Task: estimate the PBE result for an atomically thin sheet of SeTeZr (in-plane uniaxial ε = +1.6%, ⊥ shortest lattice translation) (remark: doubtful).
Answer: electron work function 4.9 eV

Q: What does PBEsol give for a sheet of SnMoS4?
A: The electron work function is 6.0 eV.

Task: estimate the PBE result for an atomically thin sheet of Hf3Se4Te4Ti (keeping the Hf3ZrSe4Te4 lattice) (remark: doubtful).
Answer: electron work function 4.9 eV

Task: estimate the PBE result for an atomically thin sheet of S2Se2TiW.
Answer: electron work function 5.6 eV

Q: What does LDA give for a sheet of TiOCl (-2.4% biaxial strain in its plane)?
A: The electron work function is 5.3 eV.

Task: estimate the rVV10 result for a sheet of TiPbSe2Te2 (on the lattice of TiSnSe2Te2).
Answer: electron work function 5.3 eV

Task: estimate the PBE result for an atomically thin sheet of NbSSe (in-plane uniaxial ε = +1.5%, ⊥ shortest lattice translation) (remark: doubtful).
Answer: electron work function 5.6 eV

Task: estimate the r2SCAN result for an atomically thin sheet of Te5Zr (+1.6% equibiaxial in-plane strain).
Answer: electron work function 4.6 eV

Q: What does rSCAN give for an atomically thin sheet of Se4TiZr (remark: doubtful: the k-mesh, or the interpolation on it, may be too coarse)?
A: The electron work function is 5.4 eV.

Q: What does PW91 give for an atomically thin sheet of LuNbSe4 (in-plane uniaxial ε = +1.5%, ⊥ shortest lattice translation)?
A: The electron work function is 5.8 eV.

Q: What does PBEsol give for an atomically thin sheet of GeSe2?
A: The electron work function is 5.5 eV.

Task: estimate the PBEsol result for an atomically thin sheet of Br3ClFeMg.
Answer: electron work function 5.2 eV